DFT results

RPBE//rev-vdW-DF2 predicts that Ni(iPr-dad) adsorbed on Al-terminated Ni2Al3(10-11) (iPr-dad: 1,4-diisopropyl-1,4-diazabutadiene) (remark: the same calculation in rev-vdW-DF2 missed its lab check) has a formation energy (against Ni(s), CH4(g), NH3(g) and H2(g)) of 7.62 eV.
HISS gives interstitial Cl in amorphous Ga-Zn oxide (Ga:Zn = 1:2) (mean over sites, Fermi level at the conduction band minimum, against ½Cl2) (remark: a learned potential made the glass; not checked against measurements) a formation energy (charge -1) of -2.14 eV.
optB88-vdW//rev-vdW-DF2 gives AlHCp adsorbed on Al/Cu-terminated θ-CuAl2(101) (remark: the same calculation in rev-vdW-DF2 missed its lab check; some starts fell apart, so it may be short-lived) a formation energy (against Al(s), CH4(g) and H2(g)) of 4.91 eV.
r2SCAN meta-GGA predicts that a Ga vacancy near the interface of pseudomorphic Al0.25Ga0.75N on GaN(0001) (1.0 Å into the Al0.25Ga0.75N from interface 2, the N face, (000-1), of GaN against Al0.25Ga0.75N, at a site bonded to 4 N, Fermi level at the VBM of GaN, against α-Ga) (remark: one site in one model; the defect moves or rebonds away from this site; not converged with the cell's size; not checked against measurements) has a formation energy (charge +3) of 7.41 eV.
DD-PBE0 predicts that H_i in a-Ga-Sn-O (Ga:Sn = 1:1) (averaged over sites, Fermi level at E<sub>C</sub>, chemical potential from ½H<sub>2</sub>) (remark: a learned potential made the glass; not checked against measurements) has a formation energy (charge +1) of -0.48 eV and a formation energy (charge -1, counting only the hydride at -1) of 0.77 eV.
rev-vdW-DF2 predicts that SiH2I adsorbed on Si-terminated NbSi2(10-12) precovered with 3.9 N(CH3)2 per nm² (1.53 nm² cell) (remark: this method missed its lab check on clean surfaces; the layer rearranges into a higher form than its reference, and a lower one may exist) has a formation energy (against SiH4(g), HI(g) and H2(g)) of -1.42 eV.
r2SCAN meta-GGA gives H interstitial near the interface between Al<sub>2</sub>O<sub>3</sub> and In-terminated InAs(001) (1.0 Å into the InAs from interface 2, the lower cation-terminated (001) face of InAs against Al2O3, bonded to 1 O at charge +1, bonded to 1 In at charge -1, Fermi level at the VBM of InAs, against H2 molecules) (remark: one site in one model; not converged with the cell's size; its depth differs with its charge; not checked against measurements) a formation energy (charge -1) of 1.22 eV.
HISS predicts that Ga on As's site near the interface of Al2O3 on As-terminated GaAs(001) (3.4 Å into the GaAs from interface 2, the lower As-terminated (001) face of GaAs against Al2O3, at a site bonded to 4 Ga, Fermi level at the VBM of GaAs, against α-Ga and grey As) (remark: one site in one model; not converged with the cell's size; a hybrid's energy for a metal is a doubtful reference; not checked against measurements) has a formation energy (charge 0) of 2.34 eV.
rev-vdW-DF2 gives SiHI2 adsorbed on Si-terminated tetragonal MoSi2(112) precovered with 5.6 I per nm² (1.24 nm² cell) (remark: this method missed its lab check on clean surfaces; the surface itself rearranges; the layer rearranges into a higher form than its reference, and a lower one may exist; the search may have missed a lower arrangement of the layer) a formation energy (against HI(g), SiH4(g) and H2(g)) of -1.45 eV.
HSE06 hybrid DFT predicts that interstitial H in amorphous In-W oxide (In:W = 14:1) (mean over 12 sites with 2 In around the site, Fermi level at the conduction band minimum, against ½H2) (remark: a learned potential made the glass; not checked against measurements; single trapped electrons weren't searched, and may be lower in hybrids) has a formation energy (charge -1, counting only the hydride at -1) of 1.28 eV.
optB88-vdW//rev-vdW-DF2 gives Mo(C<sub>6</sub>H<sub>6</sub>) on O/Mo(110) at an O precoverage of 11.4 atoms/nm² (1.75 nm² of surface per periodic cell) (remark: the same calculation in rev-vdW-DF2 missed its lab check on clean surfaces; the layer rearranges into a higher form than its reference, and a lower one may exist; the layer has a lower arrangement that the search missed) a formation energy (against Mo(s), CH4(g) and H2(g)) of 5.92 eV.
r2SCAN meta-GGA predicts that chlorine interstitial (Cl_i) in amorphous Ga<sub>2</sub>O<sub>3</sub> (at a site where it rests at charge -1 as a chloride ion, with Cl bonded to Ga at 2.33 Å, Fermi level at the conduction band minimum, against ½Cl2) (remark: a learned potential made the glass; not checked against measurements; one site in one model; includes a lasting rearrangement of the glass) has a formation energy (charge -1) of -1.82 eV.
r2SCAN meta-GGA predicts that a Si vacancy near the interface of nitrided SiO2 on Si0.75Ge0.25(110) strained to Si (Si<sub>0.75</sub>Ge<sub>0.25</sub> side, 8.5 Å from interface 1, Ge_3Si_1 site, E<sub>F</sub> at Si<sub>0.75</sub>Ge<sub>0.25</sub> VBM, Si chemical potential from Si) (remark: one site in one model; not checked against measurements) has a formation energy (charge +2) of 3.87 eV, a formation energy (charge +1) of 3.48 eV, a formation energy (charge 0) of 3.27 eV, a formation energy (charge -1) of 3.55 eV, a formation energy (charge -2) of 4.13 eV and a formation energy (charge -3) of 5.01 eV.
RPBE//rev-vdW-DF2 predicts that cyclo[CH<sub>2</sub>CH<sub>2</sub>CHCHCH<sub>2</sub>CHCHCH]* on Ir(100) (remark: the same calculation in rev-vdW-DF2 missed its lab check) has a formation energy (against CH4(g) and H2(g)) of 8.41 eV.
rev-vdW-DF2 gives OH adsorbed on Al-terminated NiAl(100) (remark: this method missed its lab check) a formation energy (against H2O(g) and H2(g)) of -1.89 eV.
optB88-vdW//rev-vdW-DF2 gives SiF<sub>3</sub> adsorbed on Si-terminated IrSi(011) (axes b < a < c) carrying 15.3 preadsorbed Si per nm² (1.57 nm² of surface per periodic cell) (remark: the same calculation in rev-vdW-DF2 missed its lab check on clean surfaces; the surface itself rearranges; the layer is metastable) a formation energy (against HF(g), SiH4(g) and H2(g)) of -5.15 eV and a change in adsorption energy from the clean surface (positive if weaker) of 0.08 eV.
HISS gives interstitial O near the interface of amorphous ZrO2 on amorphous Al2O3 (5.1 Å into the amorphous Al2O3 from interface 2, bonded to 2 O at charge +2, bonded to 3 Al at charge -2, Fermi level at the VBM of amorphous ZrO2, against O2 molecules) (remark: one site in one model; its depth differs with its charge; not checked against measurements) a formation energy (charge +2) of -2.06 eV and a formation energy (charge +1) of -0.41 eV.
r2SCAN meta-GGA predicts that an Al vacancy near the interface of SiO2 on the polar faces of Al0.25Ga0.75N (3.1 Å into the Al0.25Ga0.75N from interface 1, the metal face, (0001), of Al0.25Ga0.75N against SiO2, at a site bonded to 4 N, Fermi level at the VBM of Al0.25Ga0.75N, against fcc Al) (remark: one site in one model; not converged with the cell's size; not checked against measurements) has a formation energy (charge -2) of 10.93 eV.
optB88-vdW//rev-vdW-DF2 predicts that CC(O)CHCO* on Rh(100) (remark: the same calculation in rev-vdW-DF2 missed its lab check) has a formation energy (against CH4(g), H2O(g) and H2(g)) of 4.96 eV.
r2SCAN+rVV10//rev-vdW-DF2 gives SiHCl<sub>2</sub> on the CO-modified Mo<sub>3</sub>Si(110) slab (silicon termination, initial CO surface density 3.0 per nm²) (1.35 nm² of surface per periodic cell) (remark: the same calculation in rev-vdW-DF2 missed its lab check on clean surfaces) a formation energy (against HCl(g), SiH4(g) and H2(g)) of -2.87 eV and a change in adsorption energy from the clean surface (positive if weaker) of 0.03 eV.
HSE06 (relaxed in HSE06) gives F_i in a-In-Zn-O (In:Zn = 1:5) (site where it relaxes to a fluoride ion in the -1 charge state, d(F–Zn) = 2.12, 2.15, 2.19 Å, E<sub>F</sub> = E<sub>C</sub>, μ_F = ½E(F<sub>2</sub>)) (remark: a learned potential made the glass; not checked against measurements; one site in one model) a formation energy (charge -1) of -3.02 eV.
r2SCAN meta-GGA predicts that interstitial F in amorphous In-Zn oxide (In:Zn = 1:3) (at a site where it rests at charge -1 as a fluoride ion, with F bonded to Zn at 2.03 Å, Zn at 2.05 Å, Fermi level at the conduction band minimum, against ½F2) (remark: a learned potential made the glass; not checked against measurements; one site in one model) has a formation energy (charge -1) of -2.80 eV.
HSE06 hybrid DFT predicts that interstitial oxygen near the GeO<sub>2</sub>/Ge(001) heterointerface (position 0.6 Å into a-GeO<sub>2</sub> from interface 1, 2 Ge nearest neighbours at charge 0, 2 Ge nearest neighbours at charge -2, E<sub>F</sub> at the top of the Ge valence band, chemical potential set by O<sub>2</sub> molecules) (remark: one site in one model; not checked against measurements) has a formation energy (charge -2) of -0.14 eV.
RPBE//rev-vdW-DF2 gives Ti(CH2)(CH3) adsorbed on Si/Ti-terminated Ti5Si3(0001) (remark: the same calculation in rev-vdW-DF2 missed its lab check; the program warned about an electronic state; some starts fell apart, so it may be short-lived) a formation energy (against Ti(s), CH4(g) and H2(g)) of 0.98 eV.